Calculated properties

formula, symmetry, case, method, remark, result
4H-SiC, P63mc, "Ag_Si, 4H, Si(h) site, neutral charge state, 3 unpaired electrons", DFT-PBEsol, "from a small supercell, whose images affect the defect strongly", on-site force constant of Ag (softest direction) 11.7 eV/Å²; on-site force constant of Ag (intermediate direction) 12.0 eV/Å²; on-site force constant of Ag (stiffest direction) 12.0 eV/Å²
gas-phase dissociative ionization e⁻ + BMe3(OH2) → BMe2(OH2) + CH3⁺ + 2 e⁻, -, -, B2GP-PLYP-D3(BJ)//ωB97X-D3(BJ), not checked against measurements, thermochemical threshold energy at 0 K 13.96 eV
H interstitial near the SiO2/4H-SiC(1-100) interface, -, "2.0 Å into the 4H-SiC from interface 1, bonded to 1 C + 1 Si at charge +1, bonded to 1 C at charge -1", TASK, one site in one model; the same calculation in HSE06 missed its lab check, transition level above valence band of 4H-SiC (+1/-1) 1.29 eV
Ir, Fm-3m, "F_i, F2 partial pressure of 1 bar, provided no compound precipitates", PBEsol on rescaled r²SCAN geometries, not checked against measurements, log10 of the solubility in F atoms per host atom (100 °C) -67.2; log10 of the solubility in F atoms per host atom (400 °C) -39.2; log10 of the solubility in F atoms per host atom (800 °C) -26.2
diamond (C), -, "Rh_C, defect charge +1, carrier-phonon scattering not included", HSE06 (partly with r²SCAN force constants) + T-matrix and Boltzmann transport, "the same calculation in r2SCAN missed its lab check on dopants that give free carriers; from a small supercell, whose images affect the defect strongly", threshold defect concentration (lowering the lattice thermal conductivity at 300 K by 10%) 1.4e+18 cm⁻³; threshold defect concentration (lowering the lattice thermal conductivity at 300 K by 50%) 2.2e+19 cm⁻³
"freestanding (11-20)-oriented film of wurtzite GaN (P63mc, 10 cation layers thick)", -, adsorbate density 1 HCl/29 Å² on each face, r²SCAN+rVV10, not checked against measurements, "surface energy (mean of both faces, relative to the crystal and free HCl at 0 K) 0.62 J/m2; energy relative to the bulk wurtzite (P63mc) phase and free HCl at 0 K 111.5 meV per cation; energy change from the bare film (per HCl taken up, negative if favorable) -2.800 eV"
reaction Rh(MeCp)(chd)(g) + 1/2 chd(g) → Rh(s) + 5/2 C6H6(g) + 2 H2(g), -, "chd: 1,3-cyclohexadiene", CCSD(T) with measured sublimation enthalpies, -, reaction enthalpy at 298 K -0.41 eV
the gas-phase ligand exchange Cu(acac)2 + AlH(CH3)2 → CuH(acac) + Al(acac)(CH3)2, -, acac: acetylacetonate, ωB97M-V//ωB97X-D3(BJ), not checked against measurements, "transition-state enthalpy at 298 K (relative to the separated reactants, doublet path, step 2 of 2) -112.6 kJ/mol"
gas-phase dissociative electron attachment e⁻ + Si(NMe2)3(OEt) → Si(NMe2)3 + OEt⁻, -, -, PBE0-D3(BJ)//ωB97X-D3(BJ), not checked against measurements, thermochemical threshold energy at 0 K 3.39 eV
Co(0001) with adsorbed NH3, -, -, r²SCAN+rVV10//rev-vdW-DF2, the same calculation in rev-vdW-DF2 missed its lab check, adsorption energy (negative if bound) -0.98 eV
interstitial B at the Σ9 (221)[1-10] symmetric tilt grain boundary in fluorite CoSi2, -, solute coverage of 0.79 nm⁻², PBEsol + Landauer transport, the same calculation in r2SCAN missed its lab check on pure metals' clean boundaries; may not be converged, specific resistance added to the clean boundary's -0.13 fΩ m²; specific resistance 1.76 fΩ m²; mean electron reflection probability 59.1 %; Landauer conductance per area 0.3356 ×10¹⁵ S/m²
B replacing Al at the 180° (21-30) DW in wurtzite-phase AlN, -, "IDB* with kinks every 2½ cells, wall stepping by motion of these kinks, +4% biaxial strain perpendicular to the polar axis, charge state 0, one defect per 83 Å² of wall area", LDA on r²SCAN+rVV10 geometries, not checked against measurements, binding energy to the wall (positive if they attract) 0.083 eV; size of its energy difference between the two domains 0.000 eV
cubic Y2O3, Ia-3, As_O, G0W0 from r²SCAN + r²SCAN relaxation energies, an unsure finite-size correction; the host's gap may be too narrow; not converged with the cell's size; not checked against measurements, transition level above valence band (+5/+3) 2.03 eV; transition level above valence band (+3/+1) 2.27 eV
alpha-quartz SiO2, P3221, "Sb on Si's site, net spin 0 μB at charge +1 and 1 μB at charge 0", HISS, "other motions may carry the capture; one vibration describes it poorly; such barriers missed their lab check, and real ones can be far lower", Marcus capture barrier (electron capture at charge +1) 0.66 eV
B3-type GaN with cation-site occupancies of 6.25% Zn and 2.08% Mo, -, "fully relaxed, single Ga44Zn3MoN48 SQS", r²SCAN+rVV10, -, effective coordination number of Ga 4.0; mean bond length of Ga 1.943 Å; effective coordination number of Zn 3.8; mean bond length of Zn 2.010 Å; effective coordination number of Mo 4.0; mean bond length of Mo 1.867 Å
"thermal ALD of Mo on Mo(110) from MoO2Cl2, then O2, then NH3", -, "doses: 10 Pa for 2 s then 100 Pa for 10 s then 100 Pa for 10 s, with 5 s purges", a mean-field microkinetic model on optB88-vdW//rev-vdW-DF2 (worse than guessing on published processes), "this model missed its lab check; saturation is unsure, as dense layers rebuild the surface; no growth of Mo, with solid MoO2 favoured; that may be false, as this functional puts deposition too far uphill", net Mo growth per cycle (100 °C) 0.00 atoms/nm²; net Mo growth per cycle (200 °C) 0.00 atoms/nm²; net Mo growth per cycle (300 °C) 0.00 atoms/nm²; net Mo growth per cycle (400 °C) 0.00 atoms/nm²
uncovered (10-10) surface of beta-phase Si3N4, -, "etch step HBr(g) → Br (on 1 Si) + H (on 1 N) (HBr splitting its H-Br bond, starting over Si and N), 1.32 nm² surface cell", r²SCAN+rVV10, charges from the smooth valence density, total Bader charge of the atoms that came from the gas (at the transition state) 0.03 e
"Rh_6 on Ru(0001)-(2×2)-O (0.25 ML, hcp sites)", -, "most stable structure located, not reacted with the substrate", DFT-PBEsol, "the same calculation in r2SCAN+rVV10 missed its lab check; a larger cell may hold a lower, longer shape; rests on an intact structure that is metastable against reacting with the surface", binding energy per atom against isolated adatoms (positive if bound) 0.78 eV; energy to detach one atom as an isolated adatom 1.20 eV; energy per atom relative to the bulk metal 1.03 eV; binding energy per atom against free atoms (positive if bound) 5.65 eV; energy to split into adsorbed clusters of 4 and 2 atoms 1.68 eV; energy to split into adsorbed clusters of 3 and 3 atoms 1.48 eV
gaseous FeS⁺, -, cation of: iron monosulfide, ωB97M-V//ωB97X-D3(BJ), a ground state's spin is unsure, ground-state spin multiplicity 6
amorphous phase of In-Ga-Zn-O with 3:1:2 cation stoichiometry, -, "In atom (with a share of the trapped electrons; neighbours O at 2.15, 2.16, 2.23, 2.27 and 2.30 Å; nearest metal In at 2.96 Å; 4.3 Å from the defect) at interstitial H (charge -1; as a hydroxyl; nearest metals In at 2.7 Å, In at 2.8 Å, In at 2.8 Å, Ga at 2.9 Å and Zn at 3.3 Å)", DFT-r2SCAN, "not checked against measurements; a learned potential made the glass; it may ionize in a larger cell; metals trap two of the electrons, and in HSE06 such forms are almost never as stable as charge +1; without the cell's charged background, about 0.2 eV higher per unit of positive charge; with the core hole its sign may differ", initial-state In 1s binding-energy shift (relative to its element's mean in the defect-free film) -0.23 eV; initial-state In 1s binding-energy shift (relative to the same atom without the defect) 0.28 eV
reaction SiH* → H* + Si* on Ni/Si-terminated NiSi(010) (axes b < a < c), -, -, RPBE//rev-vdW-DF2, not checked against measurements, reaction energy (each species adsorbed separately) -0.04 eV
isolated TiO2(110) slab of 3 cation planes built from the α-PbO2-like Pbcn phase, -, "clean slab, indexed to a 4.5 × 5.5 × 4.9 Å bulk cell", r²SCAN on r²SCAN+rVV10 geometries, not checked against measurements; these methods wrongly put other TiO2 phases below rutile, energy relative to the bulk rutile (P42/mnm) phase 388.9 meV per cation; energy of the crystal that it was cut from relative to the bulk rutile (P42/mnm) phase -19.5 meV per cation
amorphous indium-gallium oxide (1:2 In:Ga), -, "Ga atom (bonded to 5 O; 3.90 Å from the defect) at interstitial H (charge -1; as H on metal; nearest metals Ga at 1.5 Å, Ga at 2.2 Å, Ga at 2.8 Å, Ga at 3.1 Å and Ga at 3.7 Å)", HSE06 on r²SCAN geometries, such values missed their lab check; a learned potential made the glass; usually not the lowest form at this charge; includes a lasting rearrangement of the glass, quadrupole coupling C_Q of ⁷¹Ga -20.9 MHz
Ga2O3 (amorphous), -, "O atom (bonded to 3 Ga at 1.84 to 1.94 Å), defect-free, melt-quenched sample 3", LAK on r²SCAN geometries, such values missed their lab check; a learned potential made the glass, quadrupole coupling C_Q of ¹⁷O 3.76 MHz